## ion-pair production in the gas phase (e + AsF4 → AsF3⁺ + F⁻ + e)
PBE0-D3(BJ)//ωB97X-D3(BJ) results
remark: not checked against measurements
thermochemical reaction threshold ΔE(0 K): 10.49 eV

## F⁻ + Ir channel in DEA to gaseous IrF
ωB97M-V//ωB97X-D3(BJ) results
remark: not checked against measurements; includes a large, rough spin-orbit shift
thermochemical reaction threshold ΔE(0 K): 0.84 eV

## the gas-phase dissociative ionization e⁻ + SeO2Br2 → SeOBr2⁺ + O + 2 e⁻
r²SCAN-D4//ωB97X-D3(BJ) results
remark: not checked against measurements
thermochemical reaction threshold ΔE(0 K): 12.63 eV

## gas-phase dissociative electron attachment e⁻ + InMe(OMe)2 → InMe(OMe)⁻ + OCH3
ωB97M-V//ωB97X-D3(BJ) results
remark: not checked against measurements
thermochemical reaction threshold ΔE(0 K): 1.32 eV

## gas-phase EI fragmentation InF3(CO) + e⁻ → [InF2(CO)]⁺ + F + 2e⁻
ωB97M-V//ωB97X-D3(BJ) results
remark: not checked against measurements
thermochemical reaction threshold ΔE(0 K): 12.83 eV

## gas-phase dissociative electron attachment e⁻ + CrO2H(OiPr) → CrO2H + OiPr⁻
B2GP-PLYP-D3(BJ)//ωB97X-D3(BJ) results
remark: not checked against measurements; the double hybrid and the other functionals disagree; spin-contaminated
thermochemical reaction threshold ΔE(0 K): 4.53 eV

## the gas-phase ion-pair formation e⁻ + CoF(CO) → CoF⁻ + CO⁺ + e⁻
CCSD(T)//ωB97X-D3(BJ) results
remark: not checked against measurements
thermochemical reaction threshold ΔE(0 K): 14.47 eV

## gas-phase dissociative ionization e⁻ + SiH3CH2SiH2Me → SiH3CH2SiH2⁺ (rearranged) + CH3 + 2 e⁻, parent molecule: 1,3-disilabutane
CCSD(T)//ωB97X-D3(BJ) results
remark: not checked against measurements
thermochemical reaction threshold ΔE(0 K): 10.43 eV

## dissociative electron capture by gaseous MoCl3Br to give MoCl2Br⁻ and atomic chlorine
ωB97M-V//ωB97X-D3(BJ) results
remark: not checked against measurements
thermochemical reaction threshold ΔE(0 K): 0.70 eV

## gas-phase ion-pair formation e⁻ + guan → (CH3)2NCNCH(CH3)2⁺ + NiPr⁻ + e⁻, parent molecule: the neutral radical of the N,N'-diisopropyl-2-dimethylamidoguanidinato ligand
PBE0-D3(BJ)//ωB97X-D3(BJ) results
remark: not checked against measurements
thermochemical reaction threshold ΔE(0 K): 8.43 eV

## gas-phase dissociative electron attachment e⁻ + MgH(NMe2) → MgH⁻ + NMe2
r²SCAN-D4//ωB97X-D3(BJ) results
remark: not checked against measurements
thermochemical reaction threshold ΔE(0 K): 1.91 eV

## IrBr + Br⁻ channel of DEA to gaseous IrBr2
PBE0-D3(BJ)//ωB97X-D3(BJ) results
remark: not checked against measurements
thermochemical reaction threshold ΔE(0 K): 0.23 eV

## gas-phase dissociative electron attachment e⁻ + FeCpH(CO)2 → FeCpH(CO)⁻ + CO
PBE0-D3(BJ)//ωB97X-D3(BJ) results
remark: not checked against measurements
thermochemical reaction threshold ΔE(0 K): 0.71 eV

## the gas-phase dissociative ionization e⁻ + BMe2(OEt) → BMe2⁺ + OEt + 2 e⁻
r²SCAN-D4//ωB97X-D3(BJ) results
remark: not checked against measurements; a structure keeps a stray imaginary mode
thermochemical reaction threshold ΔE(0 K): 11.56 eV

## gas-phase dissociative electron attachment e⁻ + HfMeCl → HfMe⁻ + Cl
PBE0-D3(BJ)//ωB97X-D3(BJ) results
remark: not checked against measurements
thermochemical reaction threshold ΔE(0 K): 4.99 eV

## the gas-phase dissociative ionization e⁻ + SbCl5 → SbCl4⁺ + Cl + 2 e⁻
B2GP-PLYP-D3(BJ)//ωB97X-D3(BJ) results
remark: not checked against measurements
thermochemical reaction threshold ΔE(0 K): 10.54 eV